{"compound": "anatase (TiO2)", "system": "Ni-on-Ti substitution, charge -2, spin 1, about D2d symmetry, nucleus: Ti with 6 O at 1.86 to 2.03 Å, 2.99 Å from the atom with the most spin, mean of 4 alike", "method": "r2SCAN on HSE06 geometries", "remark": "not checked against measurements", "⁴⁷Ti QCC [MHz]": -8.09}